First-principles data

With PET-MAD-S 1.6 (machine-learned potential), we obtain for 1T-titanium diselenide (space group P-3m1, no. 164) (remark: doubtful: it includes the strain energy of another functional's geometry) a ΔHf of -1.3 eV/atom.

Calculations on tetragonal zinc orthotitanate with LDA (remark: doubtful: it includes the strain energy of another functional's geometry) yield a ΔHf of -2.4 eV/atom. When Zn2TiO4 (P4322) is measured, the formation enthalpy is -1649.8 kJ/mol (tetragonal, 298 K).

Calculations on Al3N2P (space group P3m1, no. 156) with PET-OMat-S (machine-learned potential) yield a ΔHf of -0.9 eV/atom.

With GGA-PBEsol, we obtain for GeSc2Se2Te2 (space group Imm2, no. 44) a ΔHf of -1.0 eV/atom.